Computed values

With RPA@PBEsol//r2SCAN+rVV10, we obtain for the reaction OH(surface) + HF(g) → F(surface) + H2O(g) on SrO-terminated, hydroxylated and reconstructed tetragonal SrTiO3(001) surface with two-Sr-bridging OH and lattice OH, after exchanging 1.7 OH per nm² for F (surface unit cell of 1.21 nm²) (remark: not checked against measurements) a mean reaction energy (from zero up to this coverage) of -0.77 eV.

With rev-vdW-DF2//r2SCAN+rVV10, we obtain for the reaction 1/2 S2(g) → S(surface) on clean Al(100) surface after uptake of 9.4 S atoms/nm² (surface unit cell of 1.27 nm²) (remark: r2SCAN+rVV10 missed its lab check; a rebuilt layer, which a real surface needn't reach) a mean reaction energy (from zero up to this coverage) of -2.53 eV and a mean reaction energy (from 6.3 per nm² up to this coverage) of -2.34 eV.

Calculations on the reaction 1/2 N2(g) → N(surface) on bare InP(110) following nitrogen adsorption, 1.4 × 10¹⁴ cm⁻² N added (surface unit cell of 1.47 nm²) with RPBE//r2SCAN+rVV10 (remark: r2SCAN+rVV10 missed its lab check on metals; a rebuilt layer, which a real surface needn't reach; this coverage is unstable against its neighbours, or a lower structure was missed) yield a mean reaction energy (from zero up to this coverage) of 0.97 eV.

With RPBE//r2SCAN+rVV10, we obtain for the reaction 1/2 S2(g) → S(surface) on clean Ag(111) surface after uptake of 6.9 S atoms/nm² (surface unit cell of 0.86 nm²) (remark: r2SCAN+rVV10 missed its lab check; a rebuilt layer, which a real surface needn't reach) a mean reaction energy (from zero up to this coverage) of -0.75 eV and a mean reaction energy (from 4.6 per nm² up to this coverage) of -0.74 eV.

Calculations on the reaction 1/2 F2(g) → F(surface) on clean W(100) surface after uptake of 30.0 F atoms/nm² (surface unit cell of 0.80 nm²) with r2SCAN+rVV10 (remark: this method missed its lab check; a rebuilt layer, which a real surface needn't reach; r2SCAN+rVV10's magnetism here may be an artefact) yield a mean reaction energy (from zero up to this coverage) of -3.83 eV and a mean reaction energy (from 20.0 per nm² up to this coverage) of -3.30 eV.

Calculations on the reaction HF(g) → F(surface) + 1/2 H2(g) on initially clean Si(111)-(2×2) adatom–rest-atom surface after adsorption of 7.8 F atoms per nm² (surface unit cell of 1.53 nm²) with HSE06//r2SCAN+rVV10 (remark: r2SCAN+rVV10 missed its lab check on metals; a rebuilt layer, which a real surface needn't reach) yield a mean reaction energy (from zero up to this coverage) of -1.75 eV.

With HSE06//r2SCAN+rVV10, we obtain for the reaction O(surface) + 2 HBr(g) → 2 Br(surface) + H2O(g) on initially bare amorphous Al2O3, after replacing 2.7 O per nm² by 2 Br each (1.11 nm² cell) (remark: not checked against measurements; a rebuilt layer, which a real surface needn't reach; one patch of a glass that a learned potential made) a mean reaction energy (from zero up to this coverage) of -1.20 eV and a mean reaction energy (from 0.9 per nm² up to this coverage) of -0.86 eV.

Calculations on the reaction NH3(g) → N(surface) + 3/2 H2(g) on clean Rh(111) surface after uptake of 5.4 N atoms/nm² (surface unit cell of 0.75 nm²) with r2SCAN+rVV10 (remark: this method missed its lab check; r2SCAN+rVV10's magnetism here may be an artefact) yield a mean reaction energy (from zero up to this coverage) of 0.55 eV.